First-principles data

crystal; method; result
type-B NiSi2/Si interface with 1/3 ML Ge in plane 1 and a doping concentration of 2.5 × 10²⁰ cm⁻³; DFT (PBEsol); "separation work 2.55 J m⁻²; energy depth of E_F within the slab's own electronic bands 0.00 eV"
WC-gated stack (high-k: 1.4 nm HfO2, IL: 0.7 nm SiO2) with 3 N in the O plane; DFT (PBE); separation work 6.41 J m⁻²